First-principles data

| formula | symmetry | system | method | remark | result |
|---|---|---|---|---|---|
| Hg1 S2 Te1 Zn2 | P3m1 | - | Stillinger-Weber (force field) | - | volume 25 Å³ per atom |
| Al1 Co1 Ti1 | I4mm | -1% [001] uniaxial strain | r2SCAN | - | resistivity from phonons at 300 K (in the basal plane) 58.52 μΩ cm; resistivity from phonons at 300 K (along c) 40.84 μΩ cm; electron-phonon coupling constant λ 0.618; electrons' mean free path at 300 K 3.267 nm |
| Cd3 Mg2 Te6 Zn1 | C222 | - | PET-OMAD-S (machine-learned potential) | - | bulk modulus 39 GPa |
| C4 Hf2 Ta1 V3 | C2 | - | MS-B86bl | - | density of states within about 0.4 eV of the Fermi level 0.360 states/eV per atom; energy of mixing from HfV2C2 and HfTa2C2 in the Immm structure 19.43 meV/atom |
| Cl1 Te1 V1 | C2/m | - | TM | doubtful: it includes the strain energy of another functional's geometry | energy of formation -0.8 eV per atom |
| Au1 Ga1 Zr2 | Cmmm | - | r2SCAN | - | energy of formation -0.6 eV per atom |
| Br1 Cl1 I1 Li3 | Cc | ε_biax = +1.5% in the (100) plane | r2SCAN | - | lattice constant a 7.202 Å; lattice constant b 12.70 Å; lattice constant c 7.334 Å; density 2.773 g/cm³; mean distance to the nearest neighbour 2.482 Å; shortest distance from Li to its first shell of neighbours 2.377 Å |
| Ag1 Cu2 I4 | I-4 | - | PBEsol | without LO-TO splitting | top optical phonon 175 cm⁻¹ |
| ZrNbW2N4 | Pmm2 | - | TM | doubtful: it includes the strain energy of another functional's geometry | energy of formation -0.8 eV per atom |
| Ag2 Cu1 Sb1 Se4 | I-42m | - | PBEsol | - | calculated band gap 0.0 eV |
| Al1 Fe3 Ni2 | P3m1 | - | HISS | - | net moment 1.8 μB per atom |
| Al2 Ge1 Se1 | I-42d | - | PBEsol | - | energy of formation -0.3 eV per atom |
| Ga3 Hf2 Ir3 Mg3 Ti1 | Imm2 | ε_biax = +3.6% in the (001) plane | r2SCAN | - | energy relative to the unstrained cell 14.95 meV/atom; mean in-plane stress, positive in tension 4.398 GPa |
| Ir1 Ni1 Ta1 | P63/mmc | - | HSE06 | - | bulk modulus 297 GPa |
| ScIn5N6 | P3m1 | - | PET-MAD-S 1.6 (machine-learned potential) | without LO-TO splitting | top optical phonon 623 cm⁻¹ |
| O8 Ti1 W2 | P-3m1 | - | HISS | - | calculated band gap 4.7 eV |